First-principles data

Formula, Space group, Case, Method, Remark, Result
(001) alpha-Cr surface, -, 5.6 Å film, r2SCAN, doubtful, density of states within about 0.2 eV of the Fermi level 1.270 states/eV per atom
(100) costibite CoSbS surface, -, 9.0 Å film, LDA, doubtful: it includes the strain energy of another functional's geometry, surface energy 1.4 J/m2
monoclinic ordered W₀.₅Mo₀.₅STe, Pm, "arsenic-for-sulfur substitution (site 4 of 4), 12.5% As", PBE+D3(BJ), -, lattice constant a 6.197 Å; lattice constant b 3.263 Å; lattice constant c 12.82 Å; mean distance from the doped site to its 3 nearest neighbours 2.614 Å; change in volume per atom -0.062 %
gamma-HMnO₂, P2₁/c, "neutral hydrogen-site vacancy, 32-atom cell", r2SCAN, -, net spin moment of the cell 1 μB; largest spin moment on one atom 3.237 μB
(100) tetragonal Co1 O4 Sb1 surface, I-4m2, 3.9 Å film, PBE, -, surface energy 0.7 J/m2
hexagonal C2 In2 Na1 Tl1, P-6m2, "cadmium-for-thallium substitution, 1 in 4", WC, doubtful: it includes the strain energy of another functional's geometry, substitution energy 0.6 eV
trigonal Co3 Ge2 Si1 Ti3, P3, "neutral antisite cobalt on the titanium sublattice, 27-atom cell", PBEsol, "doubtful: the average over energy may be far from the value at the Fermi level itself, and can even change the other way", density of states within about 0.4 eV of the Fermi level 0.794 states/eV per atom
HgZnSeTe, P3m1, -, r2SCAN, doubtful: the gap is so narrow that the bands may be inverted, hole mass (harmonic mean over directions) 0.086 m_e
HfZr2SnO8, P-42m, -, PBE, doubtful: the cell and its end members may not have kept one structure, energy of mixing from HfZr3O8 and HfSn3O8 in the P-42m structure -9.888 meV/atom
ordered CrCl₁.₅Br₁.₅, -, sheet, r2SCAN, doubtful, ionization potential 7.0 eV
(11-20) trigonal C1 Ge2 Si1 surface, P3m1, 3.6 Å film, RPBE, doubtful: the gap is so narrow that the bands may be crossed or inverted, theoretical smallest direct gap 0.057 eV
Sc2TiSiO7, Cm, -, MACE-MPA-0 (machine-learned potential), -, shear modulus (Hill average) 58.26 GPa; Young's modulus (Hill average) 153.2 GPa; Poisson's ratio (Hill average) 0.314; longitudinal speed of sound in a polycrystal 8.057 km/s; transverse speed of sound in a polycrystal 4.193 km/s; elastic Debye temperature 599.4 K